{"compound": "BiSnLi2", "space_group": "P4/mmm", "method": "r2SCAN+rVV10", "average volume per atom [A^3/atom]": 22.1}
{"compound": "TaHfB3", "space_group": "Cmcm", "method": "r2SCAN", "average volume per atom [A^3/atom]": 10.4}
{"compound": "GaPtGe", "space_group": "P4/nmm", "system": "wavelength: 1240, thickness: 10", "method": "r2SCAN", "minimum plasma energy over polarizations [eV]": 6.01, "spectral reflectance at 1240 nm [%]": 78, "−Re(ε)/Im(ε) at a wavelength of 1240 nm": 0.79, "L*": 83, "a* value": 1, "b* (yellowness/blueness)": 11}
{"compound": "V2AlTlO8", "space_group": "C2/m", "method": "r2SCAN", "crystallographic density D_x [g cm⁻³]": 5.07, "energy relative to the most stable decomposition products [meV atom⁻¹]": -1, "cohesive energy [eV atom⁻¹]": 5.48}